First-principles data

[r2SCAN meta-GGA] hydrogen interstitial in a-InGaZnO4, H bound to Ga/In at 1.57/2.06 Å, q = -1, no O closer to H than the one at 2.49 Å (remark: a learned potential made the glass; this method's wavenumbers just missed their lab check): frequency of the highest harmonic H mode = 1936 cm^-1, Bader charge of the hydrogen atom = -0.45 e